Computed values

cubic ordered K$_{1.5}$Li$_{0.5}$O [Pn-3m], at 4 GPa | PET-OMat-S (machine-learned potential) | cell volume per atom 18.1 Å³/atom
rhombohedral ordered AlP$_{0.5}$As$_{0.5}$ [R3m] | PBE+D4 (remark: without LO-TO splitting) | top zone-centre optical mode 425 1/cm
monoclinic ordered W$_{0.75}$Mo$_{0.25}$STe [Pm] | r2SCAN+D3(BJ) | a-axis length 6.105 angstrom | lattice parameter b 3.292 angstrom | cell length c 13.40 angstrom | mass density 7.929 g cm⁻³ | mean nearest-neighbor separation 2.523 angstrom | angle β between the conventional lattice vectors a and c 90.04 °
rhombohedral VWN$_2$ [R-3m] | PET-OMat-S (machine-learned potential) | cell volume per atom 9.6 Å³/atom
orthorhombic Ni$_2$InAs [Pmn2$_1$] | PET-OMat-S (machine-learned potential) | cell volume per atom 15.3 Å³/atom
monoclinic K$_3$FeAs$_2$O$_8$ [C2/c] | r2SCAN | net magnetization 0.36 μB per atom
In3GaSe4 [Cmmm] | PBEsol | a-axis length 8.126 angstrom | lattice parameter b 11.48 angstrom | cell length c 4.048 angstrom | mass density 6.423 g cm⁻³ | mean nearest-neighbor separation 2.863 angstrom
trigonal Ga$_2$ScBN$_4$ [P3m1], constrained to the Ga$_2$AlBN$_4$ lattice | r2SCAN+rVV10 | theoretical bandgap 2.16 eV
beta-Si3N4 [P63/m], at 20 GPa | PBEsol | theoretical bandgap 4.39 eV [expt.: Si3N4 (amorphous) at ambient pressure: band gap = 5.0 eV (stoichiometric)]
orthorhombic IrNi$_5$Cu$_2$Al$_8$ [Cmmm], +1% equibiaxial strain in (001) | r2SCAN | density of states N(E) averaged over approximately E$_F$ ± 0.4 eV 0.350 states/eV per atom | E$_{strained}$ − E$_{unstrained}$ 2.561 meV atom⁻¹ | mean in-plane normal stress in the tension-positive convention 3.289 GPa
orthorhombic Sr$_2$BiTaO$_6$ [Amm2], +1% equibiaxial strain in (010) | WC | E$_{strained}$ − E$_{unstrained}$ 0.974 meV atom⁻¹ | mean in-plane normal stress in the tension-positive convention 0.918 GPa
ZrNbB4 [P6/mmm] | LAK | density of states N(E) averaged over approximately E$_F$ ± 0.2 eV 0.238 states/eV per atom
tetragonal MnPdPt$_2$ [P4mm] | MACE-MPA-0 (machine-learned potential) | formation energy -0.21 eV/atom
HfZr3O8 [P-4m2], +1.6% uniaxial strain along [110] | PBE (remark: doubtful) | reciprocal of the direction-averaged inverse hole effective mass 1.562 mₑ
δ-AuSn [P6$_3$/mmc], -1.5% equibiaxial strain in (11-20) | PET-MAD-S 1.6 (machine-learned potential) | lowest ω$_{opt}$(Γ) (< 0 if imaginary) 42.47 1/cm
rhombohedral CuAlTi$_2$O$_6$ [R3], [1-100] axis strained uniaxially by -2% | MACE-MPA-0+D3(BJ) (machine-learned potential) | E$_{strained}$ − E$_{unstrained}$ 2.907 meV atom⁻¹ | longitudinal stress in uniaxial tension (+) or compression (−) -4.648 GPa